Compound; Space group; Functional; Result; measured
cubic cesium arsenate; I4̄3m; r2SCAN; "crystallographic density D_x 4.55 g/cm³; cohesive energy per atom 3.77 eV atom⁻¹"; -
monoclinic GdTiMoN₄; C2/m; r2SCAN; volume per atom 11.3 A^3/atom; -
Li3V5O8; P1; r2SCAN+U; computed lowest direct bandgap 0.61 eV; -
rhombohedral CsInCl₂; R3̄m; r2SCAN+rVV10; magnetization M 0.00 μ_B/atom; -
monoclinic HfTi₂O₆; C2/m; r2SCANh; "computed lowest direct bandgap 3.99 eV; crystallographic density D_x 5.80 g/cm³; formation energy ΔE_cp relative to the most competing phases 84 meV/atom"; -
spinel zinc manganite; -; r2SCAN+rVV10; "crystallographic density D_x 5.34 g/cm³; formation energy ΔE_cp relative to the most competing phases -28 meV/atom; cohesive energy per atom 4.90 eV atom⁻¹"; density = 5.18 g/cm³ (hetaerolite, tetragonal, specific gravity of mineral)
monoclinic K₄MnPtS₄; C2/c; r2SCAN; "crystallographic density D_x 3.53 g/cm³; cohesive energy per atom 3.58 eV atom⁻¹"; -
HB3O5; P21; PBE; "crystallographic density D_x 2.91 g/cm³; cohesive energy per atom 6.14 eV atom⁻¹"; -
Cs2Zn3PbSb4; C222; r2SCAN; volume per atom 33.5 A^3/atom; -
trigonal Hf₂N₂S; P3̄m1; r2SCAN; "G 88.1 GPa; modulus of elasticity 227 GPa"; -
WIr; Cmcm; PBE; computed bandgap 0.00 eV; -
orthorhombic Rb₂Hg₃S₄; Ibam; r2SCAN; magnetization M 0.00 μ_B/atom; -